Calculated properties

- AuCu3-type YSn3 (Pm-3m), (110) surface, ending in half a plane of YSn over 2 Sn: r²SCAN WF 3.7 eV
- PtSi3As2 (P1, #1), Si vacancy, on the 1a site, fractional coordinates 0.19, 0.75, 0.84: r2SCAN with HSE06 band edges (remark: further charges may be stable) (-/2-) charge transition level above the VBM 0.62 eV, (-/2-) charge transition level below the CBM 0.15 eV
- (100)-oriented tetragonal Fe2B surface, B-terminated, with Fe beneath: r²SCAN WF 5.1 eV; vs experiment: Fe2B (I4/mcm): work function = 3.3 eV
- Au2SrS2 (I41/amd, #141), Mn replacing Sr: HSE (+/0) charge transition level above the VBM 0.04 eV, (+/0) charge transition level below the CBM 2.39 eV
- (103)-oriented Cr2CaP2 surface (I4/mmm, #139), Cr-terminated, with P beneath: r²SCAN on-site magnetic moment μ of the outermost Cr atoms 3.16 μB
- (310)-oriented AgTaO7Se2 surface (Cmcm, #63), terminated by OSe (out of O2Se), with 2 O, a half layer of Ag, Se, 2 O, O (out of O2Se) and Ta2O2 beneath, from the bulk band edges: r2SCAN+rVV10 electron affinity χ 2.9 eV
- CdYCsSe3 (Cmcm, #63), Cd vacancy: HSE (remark: further charges may be stable) (2+/0) charge transition level above the VBM 0.36 eV, (2+/0) charge transition level below the CBM 2.78 eV, (0/2-) charge transition level above the VBM 1.05 eV, (0/2-) charge transition level below the CBM 2.09 eV
- TiP2O6F2 (P-3, #147): r2SCAN+rVV10 exfoliation energy 13.9 meV Å⁻², layer exfoliation energy (ΔE_exf) 28 meV per atom, monolayer ionization energy 8.83 eV, monolayer electron affinity 5.08 eV
- beta-B2O3 (Cmc21, #36), S replacing O, on the 4a site, fractional coordinates 0, 0.25, 0.93: HSE (remark: further charges may be stable) (+/0) charge transition level above the VBM 2.20 eV, (+/0) charge transition level below the CBM 8.44 eV, (0/2-) charge transition level above the VBM 7.52 eV, (0/2-) charge transition level below the CBM 3.11 eV, (2-/4-) charge transition level above the VBM 8.39 eV, (2-/4-) charge transition level below the CBM 2.25 eV
- wurtzite GaN (P63mc), Br on N's site, in the growth that favours it most: r2SCAN with HSE06 band edges (remark: further charges may be stable) charge-state +2 formation energy (E_F at the VB maximum) -0.21 eV, charge-state +1 formation energy (E_F at the VB maximum) 2.88 eV, charge-state 0 formation energy (E_F at the VB maximum) 6.05 eV
- TlTcBr6 (C2/m): HSE calculated monolayer energy gap 0.76 eV
- alpha-quartz SiO2, C–Sn complex (C(Si)–Sn(Si)): r²SCAN (+/0) charge transition level above the VBM 0.07 eV